Computed values

We ran LAK + Boltzmann transport with a constant mean free path on orthorhombic osmium diboride (r2SCAN structure, axes a < c < b) (remark: the same calculation in r2SCAN missed its lab check; the mean Hall coefficient's sign depends on the scattering that is assumed) and found that its ordinary weak-field Hall coefficient at 295 K (negative if electron-like) (field along a) is -0.425 ×10⁻¹⁰ m³/C, its ordinary weak-field Hall coefficient at 295 K (negative if electron-like) (field along b) is -2.74 ×10⁻¹⁰ m³/C, its ordinary weak-field Hall coefficient at 295 K (negative if electron-like) (field along c) is 2.28 ×10⁻¹⁰ m³/C and its ordinary weak-field Hall coefficient at 295 K (negative if electron-like) (averaged over directions) is -0.296 ×10⁻¹⁰ m³/C.